We ran r2SCAN meta-GGA on In2SnTe in #122 (remark: without LO-TO splitting) and found that its ω_max(Γ) is 195 1/cm.
When CuHfNiSi2 in #119 is calculated with SevenNet-0 (machine-learned potential) (remark: without LO-TO splitting), the ω_max(Γ) is 534 1/cm.
When Mg2PbS3 in P-3m1 is calculated with PET-OMat-S (machine-learned potential) (remark: without LO-TO splitting), the ω_max(Γ) is 340 1/cm.
When cubic perovskite O3SiSr is calculated with SG4 (remark: without LO-TO splitting), the ω_max(Γ) is 622 1/cm.